Computed values

With HSE06, we obtain for InBiNb2O8 (I-4) a computed direct gap Eg,dir of 4.225 eV and a hole eff. mass (directional harmonic avg.) of 1.491 m_0.
With r²SCAN+D3(BJ), we obtain for C4H4I2ZnN2 (C2/c) a computed direct gap Eg,dir of 1.980 eV.
Calculations on CS14 (R-3m) with r²SCAN+D3(BJ) yield an optical absorption threshold at 10 per micron of 2.906 eV, a reflectivity at 589 nm of 18.83 %, a real refractive index (589 nm) of 2.533, a k at 589 nm of 0.000, a real refractive index (193 nm) of 1.638 and a k at 193 nm of 0.498.
Calculations on antifluorite magnesium germanide (uniaxially strained by +1% along [001]) with MN12-SX yield a computed electronic band gap of 0.7 eV. As measured, unstrained Mg2Ge (Fm-3m) has a band gap of 0.55 eV (polycrystal, thermal gap, extrapolated to 0 K).
With r2SCAN, we obtain for HfTiMoPd (P4mm) (+1.2% biaxial strain in the (001) plane) an a of 3.288 Å, a lattice parameter c of 6.329 Å, a mass per unit volume of 10.40 g/cc, a nearest-neighbor distance averaged over all atoms of 2.781 Å, a shortest Hf nearest-neighbour distance of 2.841 Å and a distance from hafnium to the furthest atom in its first coordination sphere of 3.288 Å.
Calculations on Al2B3As3Sb2 (Imm2) (uniaxially strained by +3% along [010]) with PBEsol yield a mean atomic volume of 19 Å3/atom.
Calculations on NaNbO2 (P-6m2) with MGGAC yield a computed electronic band gap of 1.8 eV.
Calculations on ilmenite-type MgSnO3 (R-3) with rigid-ion Morse (force field) yield a mean atomic volume of 11 Å3/atom.